Simulation summary

* substitutional fluorine impurity (F_O) in an amorphous oxide of In and Ga in the atomic ratio 1:1, at the oxygen site bound to gallium at 1.88 and 1.93 Å and to indium at 2.17 Å before defect formation: HSE06 (relaxed in HSE06) (remark: a learned potential made the glass; not checked against measurements; one site in one model; includes a lasting rearrangement of the glass) incorporation energy of ½F$_2$ into the O vacancy (initial charge 0, final charge +1, Fermi energy at the CBM, negative if exothermic) -4.91 eV, incorporation energy of ½F$_2$ into the O vacancy (initial charge +2, final charge +1, Fermi energy at the CBM, negative if exothermic) -4.28 eV
* zinc-blende ZnS(110), with one H2S for each top Zn, a third of them split into SH and H, surface S atom (bonded to H and Zn, and to Hf of the adsorbate; 0.3 Å below the adsorbate-free surface's top heavy atom; one of 2 alike) beside the adsorbed product of the step S-H* + HfCl4 → S-HfCl3* + HCl, surface concentration Γ = 0.82 nm⁻²: r2SCAN ΔSCF on r2SCAN+rVV10 geometries (remark: its lab check passed, but had no case like this; the surface is metastable, as it has a lower form; the product may have lower forms) S 2p3/2 core-electron binding energy (CEBE) from the adsorbate-free substrate's vacuum level on a scale anchored to one measured line 167.17 eV, S 2p3/2 chemical shift referenced to the substrate's own S 2p3/2 line 0.80 eV, initial-state S 2p3/2 chemical shift referenced to the substrate signal 0.04 eV, final-state component of the S 2p3/2 CLS (referenced to the substrate line) 0.76 eV
* adsorbate-free W(110), surface W atom (bonded to 10 W, and to C and Ru of the adsorbate; 0.1 Å above the adsorbate-free surface's top heavy atom; one of 2 alike) beside intact adsorbed (2,4-dimethylpentadienyl)(ethylcyclopentadienyl)ruthenium, surface concentration Γ = 0.88 nm⁻²: PBEsol ΔSCF on r2SCAN+rVV10 geometries (remark: its lab check passed, but had no case like this; partly dissociated, with a bond stretched by over 18%) W 4f7/2 binding energy (referenced to the Fermi level, calibrated to one measured line) 31.37 eV, W 4f7/2 chemical shift referenced to the substrate's own W 4f7/2 line -0.02 eV
* vacancy of W in free-standing monolayer WS2 (2H) under 2% biaxial compression: HSE06 (remark: a further charge may be stable; a charge is only barely stable) upper end of the range of stable charges 1 e, most negative thermodynamically stable charge -2 e
* amorphous In2O3, O atom (bonded to 4 In at 2.18 to 2.26 Å), defect-free, quenched sample 1: LAK on r2SCAN geometries (remark: such values missed their lab check; a learned potential made the glass; the sign means little, as η is near 1) C_Q (e²qQ/h) of ¹⁷O -1.65 MHz
* isolated Cu adatom on 1 ML pseudomorphic Pd/Cu(111): PBEsol (remark: the same calculation in r2SCAN+rVV10 missed its lab check on metal adatoms; the adatom is metastable, as it's lower once it enters or rearranges the surface; the adatom is partly embedded, or the surface buckles under it; the added element's arrangement is assumed) adatom adsorption energy, E$_{ads}$ = E(slab+atom) − E(slab) − E(atom) -2.986 eV
* a-SiO$_2$ (4.1 OH/nm²), etch step (*O)2SiF2 + Cl2(g) → (*O)SiClF2 + *OCl (Cl2 breaking the Si-O back bond; once the site has reacted with 1 HF), site: Si, initial bonds: F 1.57 Å, F 1.58 Å, O 1.61 Å, O 1.61 Å, bond broken: 1.61 Å, cell area: 1.45 nm²: r2SCAN+rVV10 (remark: one patch of a glass that a learned potential made; one site of one small amorphous model; the surface is metastable, as it has a lower form) length of the new silicon–chlorine bond in the reaction product 2.01 Å, length of the new oxygen–chlorine bond in the reaction product 1.69 Å
* molybdenum monophosphide in P-6m2, no. 187, free-standing (10-10) nanofilm (thickness 1.68 nm), asymmetric slab of 12 atomic layers, P-terminated top surface, T = 300 K, transport along [1-210]: PBEsol + non-self-consistent spin-orbit coupling on rescaled r2SCAN geometries (remark: not checked against measurements) ballistic conductance per unit width 11.4 G₀/nm, ballistic Landauer conductance per cross-sectional area G/A 0.529 ×10¹⁵ S/m², per-area ballistic conductance ratio (G/A)/(G/A)_bulk 0.843, σ/σ$_{bulk}$ in the constant relaxation time approximation with τ = τ$_{bulk}$ 0.595